| formula | system | method | remark | slab energy in excess of the bulk crystal and free O2 at 0 K, divided by the total area of both surfaces [J/m^2] | relative energy ΔE taking the bulk m-phase (P21/c) and isolated O2 at 0 K as zero [meV per cation] |
|---|---|---|---|---|---|
| free-standing (101) slab of polar orthorhombic (Pca21) Hf0.5Zr0.5O2 with 8 cation layers | slab with 1 additional O per side in a 37 Å² cell forming surface peroxide, c as the polar axis, Hf planes alternating with Zr planes | one-shot HSE06 on r2SCAN+rVV10 orbitals and geometries | not checked against measurements; includes the effect of the field from its faces' net charge; it may have no barrier to the lower form; only metastable | 1.728 | 562.2 |